Simulation summary

HSE06 run on α-quartz O₂Si (P3₂21), Mg–P complex (MgSi–PSi), charge 0, spin 1/2, about C1 symmetry, nucleus: Si with 4 O at 1.58 to 1.64 Å, 4.02 Å from the atom with the most spin (remark: HSE06, which gave the structure, may spread the hole too far) finished: Voronoi atomic spin population ρ = 0.000 electrons, s-orbital spin population in the atom's PAW sphere = -0.001 electrons, p-orbital spin population in the atom's PAW sphere = -0.001 electrons, atomic d spin population ρd (PAW sphere) = 0.002 electrons
PBEsol + Boltzmann transport run on Al-terminated L10 TiAl(110) with a flat, clean surface, (1×1) surface cell (remark: the same calculation in r2SCAN missed its lab check on pure metals) finished: diffusivity of surface scattering, 1 - p (0 if perfectly specular) = 0.065, current-direction-averaged slope of film resistivity versus inverse thickness per surface, thick-film limit = 1.06 μΩ cm nm, surface-scattering contribution to the resistivity–thickness product per surface, thick-film limit, current along [11̄0] = 1.41 μΩ cm nm, surface-scattering contribution to the resistivity–thickness product per surface, thick-film limit, current along [001] = 0.70 μΩ cm nm, diffuse scattering fraction 1 - p before relaxation (0 for specular scattering) = 0.083, dρ/d(1/t) per surface in the thick-film limit for specularity parameter p = 0 = 16.17 μΩ cm nm
r2SCAN run on tetragonal-phase HfO₂ with space group P42/nmc, epitaxially strained to the (101) plane of the polar phase at 0% biaxial strain, in its own lowest-energy orientation (remark: not checked against measurements) finished: mean electronic dielectric constant = 4.74
PBEsol on r²SCAN geometries run on InSb (F4̄3m), (111) intrinsic stacking fault finished: fault energy per unit area = 34.6 mJ/m²
HSE06 run on PtSSb (P2₁3), DFT-r2SCAN optimised crystal structure finished: ballistic conductance per unit area across the (001) plane = 0.244 ×10¹⁵ S/m², ballistic conductance per unit area across the (110) plane = 0.238 ×10¹⁵ S/m², ballistic conductance per unit area across the (111) plane = 0.238 ×10¹⁵ S/m²
RPBE//rev-vdW-DF2 run on reaction CHC* → CH* + C* on Si-terminated hexagonal MoSi2(10-11) finished: forward activation barrier from the adsorbed reactant = 1.94 eV
LAK on r²SCAN geometries run on amorphous ternary oxide containing indium and gallium in a mole ratio of 3 to 1, In atom (bonded to 6 O at 2.13 to 2.43 Å), melt-quench model no. 3, without defects (remark: such values missed their lab check, which had only other elements; a learned potential made the glass) finished: nuclear quadrupole interaction constant C_Q(¹¹⁵In) = 114 MHz
HSE06-D3(BJ)//r²SCAN+rVV10 run on hydroxylated m-ZrO₂(1̄11) with 4.5 bridging OH/nm², aniline adsorbed, surface cell area 1.33 nm² (remark: not checked against measurements; includes a rearrangement of the surface) finished: adsorption energy of the intact molecule, negative when bound = -1.82 eV